Calculated properties

Compound & Symmetry & Case & Functional & Remark & Energy of substitution [eV] \\
\hline
Fr$_{2}$NaAsBr$_{6}$ & Fm$\bar{3}$m, cubic & P replacing As, substituted fraction x = 1/4 & PBEsol & - & 0.73 \\
L12 Ni3Sn & Pm-3m & W substituting for Sn, 1 in 8 & PBEsol & doubtful & 0.18 \\